Within transition-state theory on rev-vdW-DF2//r²SCAN+rVV10 (no better than guessing on published processes), the initial uptake of tetrakis(dimethylamido)hafnium with no inhibitor on adsorbate-free W(110) paired with beta-Si3N4(0001) having 6.0 OH and 6.0 NH per square nanometre (p_precursor = 10 Pa) (remark: this method missed its lab check on sticking probabilities; first steps on ideal surfaces, not a film's selectivity; the slab has a lower form; this approach missed its lab check on selectivity; uptake on W(110) may be too high) is found to have a log₁₀(r(W(110))/r(hydroxylated Si3N4)), T = 150 °C of 0.0, a log₁₀(r(W(110))/r(hydroxylated Si3N4)), T = 250 °C of 0.0 and a log₁₀(r(W(110))/r(hydroxylated Si3N4)), T = 350 °C of 0.3.